First-principles data

Crystal; System; Functional; Remark; Harmonic frequency ω [cm^-1]
monoclinic hafnium oxide; N interstitial (N_i), charge +2, C1 symmetry, local vibrational mode: the 2nd highest of 2, an asymmetric O-N-O stretch; HSE06 at r2SCAN's lattice; its lab check passed, but had no case like this; 1031